First-principles data

Formula; Space group; System; Method; Result
hexagonal FeGe; P6/mmm; -2.4% uniaxial strain along [1-100]; PET-OMat-S (machine-learned potential); "E_strain 5.477 meV per atom; σ (uniaxial, tension positive) -5.030 GPa"
ordered Mg0.75Zn0.25O; P4/nmm; biaxial ε∥ = -0.75%, (001) plane; PET-OMAD-S (machine-learned potential); "E_strain 1.050 meV per atom; average in-plane stress (tensile positive) -2.417 GPa"
TiNb2SiC4; P3m1; +4.5% [1-100]/[0001] shear strain; DFT-HSE06; "E_strain 5.537 meV per atom; stress in shear 3.319 GPa"
B3P2Sb; Imm2; +2.4% [100] uniaxial strain; DFT-r2SCAN; "E_strain 7.331 meV per atom; σ (uniaxial, tension positive) 7.170 GPa"
GaZn2AgSe4; I-42m; -2.4% [110] uniaxial strain; r²SCAN+D4; "E_strain 2.915 meV per atom; σ (uniaxial, tension positive) -1.654 GPa"
Cu2HgTiSSe3; Cm; +3% shear strain between [001] and [010]; r²SCAN+SOC; "E_strain 1.072 meV per atom; stress in shear 0.510 GPa"
SnZnKRb; P2_1/m; +3.6% (001) biaxial strain, out-of-plane dimension fixed; DFT-HSE06; "E_strain 7.995 meV per atom; average in-plane stress (tensile positive) 0.852 GPa"
Bi2SrS6; P-31m; +2% [1-100] uniaxial strain; DFT-r2SCAN; "E_strain 1.035 meV per atom; σ (uniaxial, tension positive) 0.559 GPa"